| Compound | Theory | Remark | Result |
|---|---|---|---|
| a single W adatom at a close-packed step of Pt(100) | transition-state theory on r2SCAN+rVV10 | this method missed its lab check on barriers; the adatom is metastable, as it's lower once it enters or rearranges the surface; the program warned about an electronic state; the prefactor is assumed, and may be tenfold off; only a scale, as the barrier is under 3 kT | push-out rate per path for descending the step at 400 °C 2e+11 s⁻¹ |
| single Ir adatom at an A step (with a square microfacet) of fcc Co(111) | transition-state theory on r2SCAN+rVV10 with RPBE's prefactor | this method missed its lab check on barriers; the prefactor is assumed, and may be tenfold off; only a scale, as the barrier is under 3 kT | push-out rate per path for descending the step at 25 °C 1e+11 s⁻¹; push-out rate per path for descending the step at 100 °C 1.8e+11 s⁻¹; push-out rate per path for descending the step at 250 °C 3.6e+11 s⁻¹; push-out rate per path for descending the step at 400 °C 5.2e+11 s⁻¹ |